DFT results

compound, space group, system, functional, no. of unpaired e⁻ (charge -4)
Hf2MgO5, Cmcm, V_{Hf}, r2SCAN with HSE06 band edges, 0.00